Computed values

[RPBE//r2SCAN+rVV10] bare Mo(110), inhibitor layer of thiophene (bound by thiophene → C4H4S*), 1.54 nm² cell (remark: r2SCAN+rVV10 missed its lab check on layers' densities and losses; a denser layer of further products may form): saturation coverage, until sites run out or further molecules gain over 2.0 eV less than the first = 2.6 molecules per nm²
[PBEsol (partly with r2SCAN force constants) + T-matrix and Boltzmann transport] beta-gallium oxide, antimony-on-gallium substitution (Sb(Ga)), oct. Ga site, uncharged, direction-averaged (remark: the same calculation in r2SCAN missed its lab check): defect concentration n_d that lowers κ_L by 10% at room temperature = 2.3e+19 cm⁻³, defect concentration n_d that lowers κ_L by 50% at room temperature = 4.2e+20 cm⁻³
[G0W0@r2SCAN + r2SCAN+rVV10 relaxation energies] GeAsSe (Pnna), cobalt interstitial (Co(i)) (remark: a lower state may be missing; less sure for a partly filled d or f shell; a charge may not be stable; not converged with the cell's size; not checked against measurements): transition level ε(0/-1) measured from the VBM = 1.90 eV
[PBE0-D3(BJ)//ωB97X-D3(BJ)] polar dissociation of an isolated GeH3(CF3) molecule to GeH2(CF3)⁺ and H⁻ by electron impact (remark: not checked against measurements): thermochemical threshold at 0 K = 11.29 eV
[r2SCAN+rVV10] one Ag atom on free-standing graphene with a divacancy whose 4 rim atoms each carry one H, at the transition state for passing through (remark: the spin state depends on the k-mesh): Hirshfeld magnetic moment of Ag = 0.05 μB, total spin moment of the cell = 1 μB
[r2SCAN+rVV10//rev-vdW-DF2] CCHCHCHCCHO(ads) on Ir(211) (remark: the same calculation in rev-vdW-DF2 missed its lab check): E_form (ref. CH4(g), H2O(g), H2(g)) = 6.16 eV
[LAK with a full core hole on r2SCAN geometries] amorphous InGaZnO_x (In/Ga/Zn molar ratio 3/1/2), O atom (neighbours In at 2.08 Å (which has 6 O), In at 2.14 Å (5 O), In at 2.15 Å (5 O), In at 2.63 Å (5 O); 2.65 Å from the defect) at an O vacancy (charge 0; the missing O was bonded to 3 In; nearest metals In at 1.8 Å, In at 1.8 Å, In at 2.1 Å, Ga at 3.6 Å and Zn at 3.7 Å), 1 eV broadening, energies calibrated against the measured ZnO peak (remark: such values missed their lab check; a learned potential made the glass): E_onset (O K-edge, σ = 0.25 Mb) = 531.06 eV, center of mass of the O K-edge XAS spectrum between 528 and 548 eV = 538.18 eV, O K-edge NEXAFS peak position (1st of 2) = 533.0 eV, O K-edge XAS peak position (peak 2 of 2) = 535.8 eV
[DFT-r2SCAN] Heusler Ru2NbAl (remark: not checked against measurements; it has a gap in HSE06, so may be no metal): total Fermi surface area, summed over both spins = 1.37 Å⁻², ⟨v_F⟩ = 3.61 ×10⁵ m/s, density of states at the Fermi level = 0.0354 states/(eV atom)
[DFT-r2SCAN] amorphous In-Ga mixed oxide with a molar In-to-Ga ratio of 1:2, O atom (neighbours Ga at 1.81 Å (which has 4 O), Ga at 1.89 Å (6 O), In at 2.03 Å (5 O); 2.52 Å from the defect) at an O vacancy (charge 0; the missing O was bonded to 2 In and 2 Ga; nearest metals Ga at 1.8 Å, In at 1.8 Å, Ga at 2.2 Å, In at 2.8 Å and Ga at 3.5 Å) (remark: not checked against measurements; a learned potential made the glass; includes a lasting rearrangement of the glass; with the core hole its sign may differ): initial-state contribution to the O 1s binding energy shift from the average over O atoms in the defect-free film = -0.30 eV, initial-state O 1s core-level shift (CLS) from the same atom's binding energy in the pristine structure = 0.48 eV
[r2SCAN+rVV10 on r2SCAN geometries] bare Pt(111), one impact of a neutral 14.3 eV Xe atom, incident at 45° from the normal, on a line that passes 1.72 Å from Pt at the top and 1.99 Å from Pt at the top, slab at 0 K, at the moment of the greatest force on the projectile (remark: not checked against measurements; one trajectory, not a mean): potential energy referenced to the undisturbed surface and a distant projectile = 3.42 eV
[DFT-r2SCAN] aluminum arsenide (AlAs) (F-43m), glide on (111) with slip vector 1/2[1-10], shuffle set, 3% compressive strain normal to the slip plane, including work against the constant normal stress (remark: not checked against measurements): unstable SFE with out-of-plane relaxation only = 1255 mJ/m², fractional slip displacement at the energy maximum, relaxed only along the plane normal = 0.5, τ_max (relaxed only along the normal) = 10.54 GPa
[ωB97M-V/SMD//B3LYP-D4 with 12 explicit outer waters plus a DLPNO-CCSD(T) correction found without them] deprotonation of [PO(OH)3] to [PO2(OH)2]⁻ and H⁺ in aqueous solution (remark: the same calculation in ωB97M-V/SMD missed its lab check; the method's mean absolute error on like measurements is 1.9 log units): −log₁₀ K_a (T = 25 °C) = 0.7